{"compound": "Pca21-phase HfO2 in which Zr fills adjacent cation planes normal to a in turn, on 50% of the cation sites", "system": "σ = 0, Hf16Zr16O64 cell, lowest unconstrained +P → −P path found for 32 f.u.", "method": "r²SCAN+rVV10", "remark": "not checked against measurements", "polarisation switching barrier [meV per formula unit]": 55.2}